Simulation summary

α-cristobalite SiO₂(101) slab bearing 4.9 single silanols (≡Si-OH) per square nanometer of surface, band of the bend of CH bonded to two C and Hf (mixed with the C-C stretch of CH bonded to two C and Hf; the 3rd highest in wavenumber of 6 such; 4 modes per cell) at the reacting site after the step O-H* + HfCp2Me2 → O-Hf(C5H5)2Me* + CH4, 1.6 nm² supercell | GGA-PBEsol (remark: not checked against measurements; the product may have lower forms; rough, from few k-points) | infrared intensity (per cell, summed over both in-plane directions): 11 km/mol